Calculated properties

La,Al-codoped polar orthorhombic (Pca2_1) ZrO₂ with La on 3.12% and Al on 3.12% of the cation sites and compensating vacancies on 1.56% of the O sites (stress-free, one quasi-random Zr30LaAlO63 cell, single domain, axis 1 the long one and 3 along the polarization as counted from fluorite) was studied in DFT-LDA (remark: not checked against measurements), where its C11 equals 362 GPa, its C22 equals 341 GPa, its C33 equals 326 GPa, its C23 equals 107 GPa, its C13 equals 108 GPa and its C12 equals 144 GPa.
the reactant complex of the gas-phase protolysis Ru(EtCp)(dmpd) + HCl → Ru(dmpd)Cl + EtCpH (singlet; EtCpH: 1-ethylcyclopentadiene, dmpd: 2,4-dimethylpentadienyl) was studied in ωB97X-D3(BJ), where its entropy difference ΔS vs. free reactants (298 K, 1 bar) equals -138.6 J/(mol K) and its Hirshfeld partial charge summed over the first reactant's atoms equals 0.07 e.
Within ωB97X-D3(BJ), gaseous S(NH2)2⁺ (doublet, cation of: diamidosulfur) is found to have a zero-point energy of 1.444 eV, a min. harmonic vib. freq. of 99 cm^-1 and a highest harmonic frequency ω_max of 3660 cm^-1.
Within rev-vdW-DF2, the reaction Ni(iPr-dad)2* → Ni(iPr-dad)* + iPr-dad* on Si-terminated NiSi2(111) (iPr-dad: 1,4-diisopropyl-1,4-diazabutadiene) (remark: this method missed its lab check; the path may rise further; only an estimate, as no saddle converged) is found to have an energy barrier for the surface reaction from the adsorbed initial state of 0.69 eV and a transition-state energy relative to the gas-phase reactant of -0.59 eV.
a short-circuited Pt(001)/PbTiO₃(001)/Pt(001) capacitor with a tetragonal P4mm film (17 cation planes thick, ending in PbO, fcc Pt strained to fit the film, abrupt single-domain model, with La in place of all the outermost cations at its top interface, polarized away from the top interface) was studied in TASK on r2SCAN+rVV10 geometries (remark: not checked against measurements; a band edge is near the Fermi level in r2SCAN+rVV10, so carriers may spill into the film), where its change in the top electron barrier on going from the stoichiometric to the off-stoichiometric interface equals 0.51 eV.
oxygen vacancy (V_O) in amorphous gallium zinc oxide with Ga:Zn = 1:5 (Fermi level at the conduction band minimum, against ½O2) was studied in HISS (remark: a learned potential made the glass; not checked against measurements), where its standard deviation of the site-dependent formation energy for the charge state q = +2 equals 0.78 eV and its standard deviation of the site-dependent formation energy for the charge state q = 0 equals 0.35 eV.
anatase TiO2 with 1 Sr for Ti and 1 O vacancy in 8 formula units (lowest arrangement found, stress-free, space group P1, the ideal anatase cell's axes a ≤ b, single domain at 0 K and fixed strain) was studied in GGA-PBEsol (remark: the same calculation in r2SCAN+rVV10 missed its lab check; the anatase cell is probably only metastable; the anatase cell is partly reconstructed), where its lowest principal static dielectric constant equals 16.9, its middle principal value of the diagonalised static permittivity tensor equals 21.7 and its largest principal zero-frequency dielectric constant equals 31.4.
Within PBEsol on rescaled r2SCAN geometries, a freestanding nanowire (growth direction [10-10], diameter 0.46 nm) of hexagonal WC (space group P-6m2, no. 187) (8 atoms per repeat, as W4C4) (remark: partly reconstructed from the ideal cut) is found to have a theoretical band gap energy Eg of 0.40 eV. Experimentally, undoped WC (P-6m2) has a band gap of 0 eV (a metal, no gap).